Computed values

HSE gives rhombohedral LaBiO3 in R-3, No. 148 a volume per atom of 17.5 A^3/atom.

GGA-PBEsol gives O substituting for F in PdPbF6 in R-3 (1 in 24) a net spin magnetic moment per cell of 1 μ_B and a maximum site-projected spin moment of 0.521 μ_B.

GGA-PBEsol gives tetragonal Sn5SSe4 in I4/mmm, No. 139 a lattice parameter a of 4.176 angstrom, a c-axis lattice parameter of 29.53 angstrom, a volumetric mass density of 6.074 g cm⁻³, an average distance from each atom to its closest neighbor of 2.923 angstrom and a minimum distance between any two atoms of 2.867 angstrom.

AM05 predicts that a film with its surfaces parallel to the (101) planes of Cu2Al5 (t ≈ 8 Å, outermost Cu atoms replaced with Pt) has a D(E) averaged from about 0.2 eV below to about 0.2 eV above EF of 0.363 states/eV per atom.

PET-OMAD-S (machine-learned potential) predicts that Ti2WCu in P4/mmm has a volume per atom of 14.8 A^3/atom.

HLE17 predicts that a neutral Cs interstitial (Cs_i) in trigonal Cs2IrPdO6 in P-3m1, No. 164 (30-atom host supercell) (remark: not the ground state) has a net spin magnetic moment per cell of 8 μ_B and a maximum site-projected spin moment of 1.359 μ_B.

GGA-PBEsol predicts that the (100) surface of tetragonal Nb8Co in I4/mmm, No. 139 (film thickness 9.6 Å) has a D(E) averaged from about 0.2 eV below to about 0.2 eV above EF of 1.294 states/eV per atom, a spin polarisation in the vicinity of the Fermi level of 3.64 % and a maximum site-projected spin moment of 0.816 μ_B.

HSE predicts that Ga5As4Sb in I-4m2 has a lattice parameter a of 4.084 angstrom, a c-axis lattice parameter of 28.87 angstrom, a volumetric mass density of 5.310 g cm⁻³, an average distance from each atom to its closest neighbor of 2.489 angstrom and a minimum distance between any two atoms of 2.476 angstrom.

GGA-PBEsol predicts that a Pb substitutional on Al (Pb_Al) in B3 aluminum antimonide (substitution level 1/27) has an energy of substitution of 1.20 eV.

r²SCAN+SOC predicts that a Sn substitutional on In (Sn_In) (site 5 of 5) in monoclinic In7GaTe8 in C2, No. 5 (substitution level 1/14) (remark: doubtful: it includes the strain energy of another functional's geometry) has an energy of substitution of 1.08 eV.

r²SCAN gives a Pt substitutional on Au (Pt_Au) in tetragonal ZrAu in P4/mmm, No. 123 (substitution level 1/16) a lattice parameter a of 3.094 angstrom, a c-axis lattice parameter of 4.058 angstrom, an average bond length at the dopant site (12 nearest neighbors) of 2.991 angstrom and a volume change per atom of -0.144 %.

MACE-MPA-0 (machine-learned potential) predicts that a neutral Au vacancy defect (Vac_Au) (site 2 of 3) in monoclinic AuSn3 in C2, No. 5 (supercell of 32 atoms, under tin-rich conditions) has an E_form of 0.44 eV.